Relaxed structures from a DFT study of these cases:
- a regular Ge-Ge bond with added NH near the interface of GeO2 on Ge(001)
- a regular Ge-Ge bond near the interface of GeO2 on Ge(001)

They can include metastable forms and reference structures, such as a clean host or a free molecule. Learned potentials proposed many of the starting structures, and made any amorphous part.

A periodic cell (Ge124H7NO63, charge -2), relaxed in HSE06:
195
Lattice="11.3532 0 0 0 11.3532 0 0.4811 -0.3806 28.5721" pbc="T T T"
H 4.309 9.312 0.047
O 5.058 4.795 0.144
O 5.799 0.585 0.546
O 3.166 2.856 0.842
O 8.601 8.271 0.811
H 11.161 5.453 1.004
Ge 7.195 1.377 1.316
Ge 2.029 7.449 1.31
Ge 9.774 9.515 1.335
Ge 1.975 1.678 1.442
Ge 4.29 4.037 1.54
Ge 10.199 4.392 1.538
Ge 3.862 9.188 1.486
Ge 7.48 7.145 1.661
Ge 0.208 8.433 2.669
Ge 3.065 11.207 2.695
Ge 8.612 11.225 2.66
Ge 0.2 2.784 2.756
Ge 5.924 2.799 2.847
Ge 2.967 5.662 2.757
Ge 5.755 8.388 2.839
Ge 8.766 5.63 3.029
Ge 10.098 1.298 4.082
Ge 1.549 9.917 4.142
Ge 4.503 1.269 4.162
Ge 1.578 4.225 4.194
Ge 7.204 9.883 4.17
Ge 7.288 4.194 4.307
Ge 4.434 6.941 4.265
Ge 10.243 7.077 4.27
Ge 3.053 2.755 5.526
Ge 0.15 -0.054 5.58
Ge 8.75 2.728 5.589
Ge 3.005 8.466 5.552
Ge 8.707 8.49 5.561
Ge 5.883 -0.071 5.657
Ge 0.24 5.622 5.681
Ge 5.855 5.582 5.7
Ge 7.331 1.342 7.032
Ge 1.615 1.369 6.967
Ge 4.438 4.135 7.042
Ge 10.147 4.172 7.022
Ge 1.663 7.055 7.041
Ge 7.319 7.053 7.007
Ge 4.44 9.847 7.013
Ge 10.106 9.886 7.015
Ge 3.033 -0.052 8.393
Ge 5.9 2.749 8.427
Ge 0.235 2.779 8.43
Ge 3.063 5.614 8.441
Ge 8.729 5.616 8.409
Ge 0.202 8.464 8.4
Ge 5.897 8.454 8.431
Ge 8.727 -0.062 8.462
Ge 4.474 1.34 9.828
Ge 10.176 1.352 9.848
Ge 7.314 4.194 9.818
Ge 10.159 7.038 9.816
Ge 1.627 9.878 9.81
Ge 1.644 4.207 9.858
Ge 4.505 7.016 9.853
Ge 7.306 9.873 9.873
Ge 3.096 2.786 11.247
Ge 8.752 2.796 11.22
Ge 0.228 5.65 11.241
Ge 3.073 8.478 11.21
Ge 0.245 -0.067 11.255
Ge 5.862 -0.071 11.271
Ge 5.914 5.579 11.263
Ge 8.759 8.448 11.254
Ge 1.702 1.341 12.643
Ge 7.311 1.391 12.618
Ge 10.162 4.224 12.636
Ge 7.324 7.021 12.64
Ge 1.679 7.064 12.634
Ge 4.503 4.182 12.721
Ge 4.436 9.88 12.701
Ge 10.202 9.861 12.682
Ge 8.729 -0.032 13.992
Ge 0.296 2.805 13.966
Ge 5.82 8.361 14.025
Ge 5.938 2.745 14.142
Ge 8.735 5.619 14.061
Ge 3.11 5.689 14.073
Ge 0.368 8.519 14.108
Ge 3.013 -0.084 14.174
Ge 10.242 1.378 15.329
Ge 7.257 9.843 15.286
Ge 1.7 4.199 15.412
Ge 10.291 6.981 15.374
Ge 4.558 1.25 15.575
Ge 7.336 4.228 15.55
Ge 4.304 7.204 15.621
Ge 1.862 9.706 15.755
Ge 8.974 8.653 16.495
Ge 9.067 2.966 16.748
Ge 11.411 11.101 16.697
Ge 3.379 3.046 16.801
Ge 11.424 5.357 16.802
Ge 5.66 5.545 16.803
Ge 5.849 10.97 16.904
N 10.01 10.005 17.158
O 10.174 4.208 17.315
O 4.545 4.261 17.345
Ge 2.578 7.852 17.545
H 9.342 10.632 17.604
H 6.757 0.432 17.84
H 0.655 5.874 18.103
O 8.308 8.185 18.078
O 11.435 0.509 18.334
O 8.609 2.161 18.276
O 2.589 2.503 18.292
O 6.304 6.24 18.302
Ge 4.412 9.469 18.291
O 3.879 10.949 19.178
O 2.16 7.184 19.317
O 6.781 3.791 19.521
O 5.447 8.684 19.546
Ge 9.16 8.396 19.592
Ge 6.361 7.224 19.747
O 10.624 7.441 19.683
O 1.05 9.654 19.693
Ge 11.144 10.85 19.722
Ge 8.307 2.964 19.785
Ge 2.659 2.946 19.968
O 9.591 10.052 20.044
Ge 0.89 7.977 20.147
O 9.639 3.986 20.243
O 3.901 4.147 20.208
O 1.149 3.679 20.418
O 7.882 7.665 20.539
Ge 5.56 4.377 20.642
Ge 3.969 0.148 20.799
O 11.5 0.624 20.991
O 2.942 1.543 20.963
O 5.759 6.074 20.974
O 8.056 1.821 21.083
O 5.601 0.588 21.267
Ge 11.02 3.865 21.296
O 1.008 7.908 21.893
O 3.476 10.223 21.882
Ge 6.569 1.828 22.001
O 5.876 3.428 22.088
O 11.053 5.387 22.104
Ge 11.219 1.036 22.631
O 10.734 2.707 22.566
O 5.595 8.343 22.599
Ge 11.664 6.743 22.958
Ge 4.362 9.475 23.162
O 10.035 -0.045 23.27
O 6.965 1.454 23.649
O 3.336 2.849 23.579
O 1.241 0.951 23.717
O 10.248 7.454 23.719
O 7.556 6.288 23.808
Ge 5.999 7.103 23.78
H 3.803 3.615 23.927
O 4.536 6.11 24.002
O 1.569 6.289 24.098
O 3.179 8.63 24.131
O 5.007 10.767 24.148
Ge 6.532 0.078 24.604
Ge 2.058 2.226 24.571
Ge 3.101 6.963 24.62
O 7.889 10.331 24.641
Ge 9.079 6.609 24.696
Ge 9.489 -0.313 24.903
O 0.964 3.534 24.916
O 9.947 5.165 25.175
O 5.94 8.166 25.186
O 10.417 9.756 25.619
H 9.466 0.943 25.752
O 2.785 1.535 26.002
Ge 11.218 4.295 26.005
O 8.612 7.549 26.1
O 6.379 0.678 26.245
O 3.065 6.78 26.361
O 1.652 10.241 26.482
Ge 6.979 7.992 26.551
O 10.4 2.993 26.848
Ge 11.502 9.48 26.924
O 11.794 7.774 27.023
Ge 2.629 0.189 27.074
O 0.827 5.137 27.206
O 6.297 6.622 27.375
Ge 1.709 6.645 27.478
O 6.826 9.463 27.472
O 4.165 10.818 27.477
Ge 5.904 10.967 27.529
O 8.14 4.391 27.672
Ge 9.356 3.247 28.238
O 1.776 0.706 28.505
O 8.593 1.69 28.544
Ge 6.956 5.424 28.468
O 10.816 9.979 28.453

A periodic cell (Ge124H7NO63, charge -1, net moment 1 μB), relaxed in HSE06:
195
Lattice="11.3532 0 0 0 11.3532 0 0.4811 -0.3806 28.5721" pbc="T T T"
H 4.344 9.306 0.081
O 5 4.851 0.154
O 5.802 0.529 0.564
O 8.586 8.236 0.813
O 3.159 2.83 0.859
H 11.151 5.415 1.007
Ge 7.196 1.346 1.316
Ge 2.027 7.421 1.266
Ge 9.774 9.467 1.338
Ge 1.978 1.652 1.486
Ge 4.272 4.033 1.543
Ge 10.183 4.354 1.531
Ge 3.852 9.16 1.508
Ge 7.457 7.119 1.669
Ge 0.207 8.383 2.664
Ge 3.068 11.177 2.724
Ge 8.607 11.189 2.659
Ge 0.178 2.754 2.771
Ge 5.914 2.778 2.837
Ge 2.933 5.642 2.764
Ge 5.739 8.361 2.863
Ge 8.747 5.594 3.027
Ge 10.073 1.261 4.098
Ge 4.491 1.254 4.176
Ge 1.55 4.199 4.209
Ge 1.529 9.876 4.152
Ge 7.189 9.859 4.18
Ge 7.265 4.163 4.317
Ge 4.401 6.911 4.282
Ge 10.221 7.046 4.273
Ge 3.031 2.733 5.537
Ge 8.721 2.695 5.601
Ge 2.971 8.43 5.579
Ge 8.683 8.461 5.569
Ge 0.129 11.265 5.589
Ge 0.206 5.59 5.695
Ge 5.826 5.551 5.709
Ge 5.865 11.26 5.669
Ge 1.584 1.341 6.978
Ge 10.11 4.144 7.038
Ge 7.281 7.029 7.017
Ge 4.41 9.826 7.023
Ge 10.073 9.859 7.031
Ge 7.3 1.318 7.061
Ge 4.404 4.112 7.064
Ge 1.617 7.017 7.075
Ge 2.998 -0.076 8.404
Ge 0.2 2.748 8.44
Ge 8.684 5.593 8.418
Ge 0.154 8.438 8.428
Ge 5.857 8.427 8.442
Ge 8.699 -0.088 8.487
Ge 5.863 2.73 8.453
Ge 3.03 5.582 8.472
Ge 4.425 1.317 9.85
Ge 7.271 4.182 9.841
Ge 10.091 7.013 9.848
Ge 1.589 9.852 9.821
Ge 10.142 1.334 9.876
Ge 1.597 4.167 9.887
Ge 4.46 7 9.877
Ge 7.258 9.848 9.89
Ge 8.719 2.793 11.239
Ge 3.021 8.458 11.234
Ge 0.211 -0.103 11.269
Ge 5.822 -0.085 11.288
Ge 3.042 2.743 11.288
Ge 5.86 5.563 11.287
Ge 11.525 5.624 11.259
Ge 8.68 8.419 11.295
Ge 7.261 1.394 12.622
Ge 1.646 1.287 12.697
Ge 4.441 4.168 12.738
Ge 10.114 4.213 12.678
Ge 1.612 7.045 12.655
Ge 7.243 6.993 12.71
Ge 10.146 9.836 12.686
Ge 4.38 9.864 12.715
Ge 8.687 -0.036 13.966
Ge 0.245 2.778 13.998
Ge 5.882 2.747 14.143
Ge 2.987 5.627 14.091
Ge 8.695 5.613 14.123
Ge 0.254 8.447 14.129
Ge 5.743 8.384 14.084
Ge 3.034 -0.084 14.23
Ge 10.142 1.385 15.336
Ge 7.246 9.847 15.28
Ge 1.635 4.139 15.481
Ge 10.229 6.954 15.5
Ge 4.539 1.284 15.632
Ge 7.267 4.213 15.564
Ge 4.29 7.052 15.618
Ge 1.634 9.817 15.7
Ge 8.916 8.682 16.55
Ge 11.276 -0.169 16.782
Ge 8.956 2.937 16.765
Ge 3.349 3.043 16.883
Ge 11.363 5.28 16.882
Ge 5.65 5.497 16.898
Ge 5.991 11.114 16.896
O 10.055 4.183 17.32
Ge 2.953 8.398 17.278
N 9.938 10.03 17.258
O 4.512 4.253 17.448
H 9.251 10.634 17.708
H 6.917 0.584 17.794
O 8.165 8.358 18.139
H 0.599 5.648 18.221
O 8.508 2.136 18.295
O 6.281 6.336 18.314
O 11.369 0.574 18.411
O 2.603 2.492 18.386
Ge 4.682 9.715 18.415
O 2.066 7.387 18.515
O 3.955 11.078 19.277
O 10.631 7.476 19.353
O 1.115 9.672 19.532
O 6.812 3.881 19.566
Ge 9.178 8.443 19.572
O 5.491 8.733 19.648
Ge 0.927 7.96 19.732
Ge 8.3 2.979 19.805
Ge 6.423 7.263 19.791
Ge 11.209 10.854 19.782
Ge 2.702 3.013 20.041
O 9.711 3.925 20.154
O 3.935 4.227 20.248
O 9.689 10.023 20.163
O 1.202 3.782 20.453
O 7.976 7.637 20.555
Ge 5.592 4.435 20.71
Ge 4.002 0.245 20.925
O 5.79 6.139 21.01
O 0.376 0.499 21.081
O 2.99 1.645 21.074
O 8.069 1.874 21.132
O 5.644 0.658 21.345
Ge 11.031 3.843 21.284
O 1.2 7.569 21.412
O 3.498 10.275 21.927
Ge 6.609 1.895 22.091
O 5.914 3.496 22.148
O 10.918 5.352 22.101
O 10.765 2.644 22.506
O 5.656 8.429 22.565
Ge 11.329 1.009 22.678
Ge 0.408 6.713 22.728
Ge 4.413 9.511 23.193
O 10.114 -0.049 23.28
O 10.422 7.523 23.558
O 6.992 1.529 23.734
O 3.413 2.89 23.687
O 7.681 6.403 23.651
Ge 6.094 7.155 23.707
O 1.345 0.975 23.756
O 1.702 6.271 23.811
O 4.647 6.136 23.898
H 3.919 3.604 24.083
O 3.226 8.623 24.108
O 5.039 10.82 24.163
Ge 3.173 6.926 24.509
Ge 6.565 0.115 24.649
Ge 2.108 2.265 24.646
Ge 9.208 6.703 24.551
O 7.922 10.376 24.606
Ge 9.522 -0.285 24.909
O 0.944 3.535 24.88
O 9.995 5.229 25.068
O 6.009 8.177 25.137
O 10.422 9.776 25.627
H 9.495 0.985 25.733
Ge 11.184 4.306 25.96
O 8.698 7.602 25.971
O 2.787 1.59 26.102
O 3.06 6.633 26.224
O 6.414 0.673 26.295
O 1.653 10.287 26.448
Ge 7.067 7.986 26.491
O 10.333 3.01 26.78
O 0.513 7.765 26.858
Ge 11.538 9.464 26.899
Ge 2.648 0.186 27.109
O 0.782 5.127 27.175
O 6.392 6.599 27.287
Ge 1.728 6.607 27.395
O 6.876 9.44 27.437
O 4.185 10.776 27.439
Ge 5.922 10.922 27.543
O 8.094 4.338 27.687
Ge 9.341 3.219 28.221
O 8.603 1.649 28.542
Ge 6.941 5.418 28.457
O 10.864 9.892 28.453
O 1.796 0.637 28.557
